{"formula": "SnMnSe₄", "sg": "C2/m", "case": "nanosheet, 1L", "xc": "r2SCAN", "remark": "doubtful: the average over energy may be far from the value at the Fermi level itself, and can even change the other way", "density of states within about 0.2 eV of the Fermi level [states/eV per atom]": 0.128, "spin polarisation near the Fermi level [%]": 24.12}
{"formula": "Ag₄HfMg₅", "sg": "P4/mmm", "case": "(110) slab, thickness t = 6.7 Å", "xc": "HSE06", "computed band gap [eV]": 0.0}